At the LAK + Boltzmann transport level, Al-terminated C15 Al2La(100) with a flat, clean surface (primitive surface cell) (remark: the same calculation in r2SCAN missed its lab check on pure metals) shows a 1 - p (0 for a specular surface) of 0.400, a direction-averaged (ρ − ρ_bulk)·d per surface of a thick film of 12.68 μΩ cm nm, a thick-film resistivity increase times thickness per surface for current along the lower-resistivity of two perpendicular in-plane axes of 12.26 μΩ cm nm, a resistivity increase times film thickness per surface in the thick-film limit, for current along the more resistive of two perpendicular surface axes of 13.10 μΩ cm nm, a 1 - p, unrelaxed (0 for a specular surface) of 0.339 and a Δρ·d per surface, thick-film limit, p = 0 of 31.70 μΩ cm nm. At the PBEsol + Boltzmann transport level, Si-terminated fluorite NiSi2(111) under a thin melt-quenched TaN layer (coverage 44 atoms/nm², average of 2 configurations, as-cut spacing of 0.78 Å between the top substrate layer and the next (Ni) layer, 151 Å² surface cell) (remark: the same calculation in r2SCAN missed its lab check on pure metals; a learned potential made the layer) shows a 1 - p (0 for a specular surface) of 0.810 and a resistivity increase due to surface scattering times film thickness, per surface, for thick films of 22.94 μΩ cm nm. According to PBEsol + Boltzmann transport, fluorite CoSi2(110) with a flat, clean surface (surface cell area 120 Å²) (remark: the same calculation in r2SCAN missed its lab check on pure metals; the bare face reconstructs in this cell) has a 1 - p (0 for a specular surface) of 0.303, a direction-averaged (ρ − ρ_bulk)·d per surface of a thick film of 5.13 μΩ cm nm, a Δρ·d per surface, thick-film limit, I ∥ [1-10] of 1.84 μΩ cm nm, a Δρ·d per surface, thick-film limit, I ∥ [001] of 8.47 μΩ cm nm, a 1 - p, unrelaxed (0 for a specular surface) of 0.233 and a Δρ·d per surface, thick-film limit, p = 0 of 16.96 μΩ cm nm. According to PBEsol + Boltzmann transport, Si-terminated C54 TiSi2(010) with one adsorbed C atom per cell (cut with its top layer 0.72 Å above the next (Ti) layer, 163 Å² surface cell, with a the shortest axis and c the longest) (remark: the same calculation in r2SCAN missed its lab check on pure metals; the bare face reconstructs in this cell) has a 1 - p (0 for a specular surface) of 0.711, a direction-averaged (ρ − ρ_bulk)·d per surface of a thick film of 13.78 μΩ cm nm, a Δρ·d per surface, thick-film limit, I ∥ [100] of 13.08 μΩ cm nm, a Δρ·d per surface, thick-film limit, I ∥ [001] of 14.50 μΩ cm nm, a diffuse electron scattering cross section per defect of 47.1 Å² and a defect contribution to resistivity times film thickness, relative to the clean surface and normalized to 1 defect/nm² of 9.13 μΩ cm nm.